DFT results

perovskite BaTiO3 with 1 K at Ba sites and 1 Ta at Ti sites among 8 formula units, Cm (No. 8), single SQS cell at zero stress, a ≤ b ≤ c in the pseudocubic setting by r²SCAN+rVV10 (remark: not checked against measurements; includes local shifts around the defects) → average a-axis polar displacement of titanium atoms 0.097 Å, average polar displacement of Ti along b 0.097 Å, site-averaged Ti polar displacement δc 0.109 Å
perovskite SrTiO3 with 1 Sr replaced by Pb in a supercell of 8 formula units, stress-free, space group R3, pseudocubic axes a ≤ b ≤ c by DFT-LDA (remark: not checked against measurements; omits the quantum motion that keeps real SrTiO3 non-polar; includes local shifts around the defects) → average a-axis polar displacement of titanium atoms 0.039 Å, average polar displacement of Ti along b 0.039 Å, site-averaged Ti polar displacement δc 0.039 Å